| Formula | Case | Theory | Remark | Initial-state chemical shift of the O 1s binding energy from its mean in the defect-free film [eV] | O 1s BE shift (initial state only, same atom, defective minus pristine) [eV] |
|---|---|---|---|---|---|
| non-crystalline InGaZnO4 | O atom (bonded to 1 In, 1 Ga and 2 Zn; 3.97 Å from the defect) at interstitial H (charge -1; as a hydroxyl; nearest metals Zn at 2.3 Å, Ga at 2.4 Å, Zn at 2.6 Å, Ga at 2.7 Å and Zn at 2.7 Å) | DFT-r2SCAN | not checked against measurements; a learned potential made the glass; the structure isn't a minimum in HSE06; it may ionize in a larger cell; metals trap two of the electrons, and in HSE06 such forms are almost never as stable as charge +1; includes a lasting rearrangement of the glass; without the cell's charged background, about 0.2 eV higher per unit of positive charge; with the core hole its sign may differ | 0.19 | 0.21 |